We ran DFT (r2SCAN) on a free-standing 2.33 nm diameter [100] nanowire of NiAl in Pm-3m (104 atoms per repeat, as Al52Ni52) (remark: this method missed its lab check on elements' work functions) and found that its work function is 4.43 eV. We ran PBEsol on rescaled r2SCAN geometries on an unsupported 1.1-nm-thick nanosheet with (100) faces, made of CuAl2 in I4/mcm (11 atomic planes, both surfaces truncated at the Al plane 1.09 Å above the next Al plane, ordered array of 3.5 O adatoms per nm² on the upper surface) (remark: this method missed its lab check on elements' work functions; partly reconstructed from the ideal cut) and found that its work function Φ averaged over both faces is 4.42 eV.